Computed values

Calculations on Nb2VAlB8 [#191] with r2SCAN meta-GGA yield a DOS at EF of 0.29 per eV per atom.
Calculations on Li7Sn3 [#11] with r2SCAN meta-GGA yield a DOS at EF of 0.16 per eV per atom.
With r2SCAN meta-GGA, we obtain for NdCo2P2 [I4/mmm] a DOS at EF of 0.37 per eV per atom.
Calculations on YNiIn6 [P4/mmm] with r2SCAN meta-GGA yield a DOS at EF of 0.35 per eV per atom.
With r2SCAN meta-GGA, we obtain for V12RhPt3 [#47] a DOS at EF of 1.06 per eV per atom.
Calculations on Sr3Cu4Sb4 [Immm] with r2SCAN meta-GGA yield a DOS at EF of 0.14 per eV per atom.
Calculations on ordered YTe0.8S0.2 [#139] with r2SCAN+rVV10 yield a DOS at EF of 0.40 per eV per atom.
With r2SCAN meta-GGA, we obtain for Sr2GaSn3 [#8] a DOS at EF of 0.36 per eV per atom.
Calculations on Ca4Zn2Ga [#166] with r2SCAN meta-GGA yield a DOS at EF of 0.66 per eV per atom.
Calculations on NiPtGa [#62] with r2SCAN meta-GGA yield a DOS at EF of 0.48 per eV per atom.
With r2SCAN meta-GGA, we obtain for Sc8IrPd2 [#12] a DOS at EF of 0.80 per eV per atom.
Calculations on Hf3Se2 [#139] with r2SCAN+rVV10 yield a DOS at EF of 0.30 per eV per atom.
Calculations on V6PtSb [#200] with r2SCAN meta-GGA yield a DOS at EF of 0.98 per eV per atom.
Calculations on TiVSb [#139] with r2SCAN meta-GGA yield a DOS at EF of 0.62 per eV per atom.
Calculations on La4IrTe3 [P2/c] with r2SCAN+rVV10 yield a DOS at EF of 0.55 per eV per atom.
Calculations on V2Ni5Rh2 [P-1] with r2SCAN meta-GGA yield a DOS at EF of 0.92 per eV per atom.
Calculations on Li3Ag2NpS6 [#12] with r2SCAN meta-GGA yield a DOS at EF of 0.24 per eV per atom.
Calculations on Zr3CoIr2ZnAl2 [#38] with r2SCAN meta-GGA yield a DOS at EF of 0.57 per eV per atom.
With r2SCAN meta-GGA, we obtain for Ba2Ga3Ge [#69] a DOS at EF of 0.33 per eV per atom.
Calculations on MnNi2PdN [#123] with r2SCAN meta-GGA yield a DOS at EF of 0.57 per eV per atom.
Calculations on Nb5Mo3 [#123] with r2SCAN meta-GGA yield a DOS at EF of 0.70 per eV per atom.
With r2SCAN meta-GGA, we obtain for Ti2CrRu [#123] a DOS at EF of 0.92 per eV per atom.
With r2SCAN meta-GGA, we obtain for W3P [#121] a DOS at EF of 0.57 per eV per atom.
Calculations on Zr3GeB [Cmcm] with r2SCAN meta-GGA yield a DOS at EF of 0.63 per eV per atom.